Computed values

formula	space group	method	result
LaAuMgSb2	P3m1	AM05	volume 30 Å³ per atom
Mg2Zn3SeTe4	No. 160	PET-OMAD-S+D3(BJ) (machine-learned potential)	bulk modulus 49 GPa